DFT results

With PBE0-D3(BJ), we obtain for the gas-phase reaction InHMe2 → InMe2 + H an In-H internuclear distance to the outgoing ligand in the undissociated reactant of 1.738 angstrom, a sum of Wiberg-Mayer bond orders to the leaving ligand of 0.90, a relaxed force constant of the breaking bond of 178 N/m, a QTAIM charge of the leaving ligand in the reactant of -0.39 e and an electronic dissociation energy to unrelaxed fragments of 299 kJ/mol.
Calculations on the gas-phase reaction InHBr2 → InBr2 + H with PBE0-D3(BJ) yield an In-H internuclear distance to the outgoing ligand in the undissociated reactant of 1.700 angstrom, a sum of Wiberg-Mayer bond orders to the leaving ligand of 0.88, a relaxed force constant of the breaking bond of 207 N/m, a QTAIM charge of the leaving ligand in the reactant of -0.27 e and an electronic dissociation energy to unrelaxed fragments of 276 kJ/mol.